Computed values

DFT (PBE) run on rhombohedral platinum bismuth antimonide (Pt4Bi3Sb5) (space group #146) finished: formation energy = -0.37 eV/atom
optB88-vdW run on hexagonal niobium tungsten selenide (NbWSe4) (space group #187), neutral vacant Nb site (Va_Nb), periodic cell with 54 atoms finished: density of states within about 0.4 eV of the Fermi level = 0.340 states/eV per atom
HSE06@PBE run on mercuric telluride (HgTe), slab cut parallel to the (110) plane, about 7 Å thick, with selenium in place of the outermost tellurium finished: ionization energy = 5.79 eV
HSE06@PBE run on HfZrS3Se (space group Cm) finished: calculated smallest direct gap = 1.492 eV
SevenNet-0 (machine-learned potential) run on monoclinic scandium copper indium oxide (ScCu3In2O6) (space group #12) finished: shear modulus (Hill average) = 29.62 GPa, Young's modulus (Hill average) = 82.53 GPa
HSE06@PBE run on (11-20)-oriented trigonal Ge2Si surface (space group #156), 4.0-Å-thick slab passivated with hydrogen finished: calculated smallest direct gap = 2.805 eV
rVV10 run on monoclinic Ge4NF4Cl (space group #8), ultrathin sheet, layer number N = 1 finished: cleavage energy = 0.31 J/m2
DFT (PBEsol) run on zirconium oxide (ZrO2), slab cut parallel to the (100) plane, thickness t ≈ 10 Å finished: lattice constant a = 3.578 Å, lattice constant b = 3.578 Å, mean distance to the nearest neighbour = 2.027 Å, height between the outermost atoms = 9.784 Å
HSE06@PBE run on (110)-oriented zinc-blende cadmium(II) selenide surface (space group #216), 4.3 Å thick finished: ionization energy = 6.24 eV; vs lab value: CdSe (wurtzite, P63mc): ionisation energy 6.62 eV ((110) face, photothreshold)
DFT (PBEsol) run on HfZrO4 (space group Pc) finished: volume = 11.1 Å³/atom
DFT (r2SCAN) run on chalcopyrite cadmium germanium diarsenide (space group #122) finished: calculated gap between filled and empty levels = 0.106 eV
rev-vdW-DF2 run on monoclinic Hf3SSe3Te2 (space group #8) finished: formation energy = -1.23 eV/atom
revPBE run on Cs2LiVS4 (space group Fddd), (100) surface, 4.4 Å film (remark: doubtful: so small a gap may close between the k-points) finished: calculated band gap = 0.04 eV
DFT (PBE) run on NbTe2, Sb substituting for Nb in a sheet, 1 in 12 finished: lattice constant a = 3.724 Å, height between the outermost atoms = 3.839 Å, mean distance from the doped site to its 6 nearest neighbours = 3.044 Å, change in area per atom = 1.796 %
DFT (LDA) run on trigonal magnesium cadmium zinc oxide (Mg2CdZnO4) (space group #156) finished: hole mass (harmonic mean over directions) = 1.123 m_e, shear modulus (Hill average) = 35.44 GPa, Young's modulus (Hill average) = 97.44 GPa, elastic constant C11 = 176.4 GPa, elastic constant C12 = 103.8 GPa
DFT (PBEsol) run on tetragonal ordered AlP0.2As0.8 (space group #82) finished: elastic constant C13 = 56.85 GPa, elastic constant C33 = 111.7 GPa, elastic constant C44 = 52.85 GPa, Poisson's ratio (Hill average) = 0.271, Vickers hardness (empirical estimate) = 6.129 GPa, longitudinal speed of sound in a polycrystal = 6.119 km/s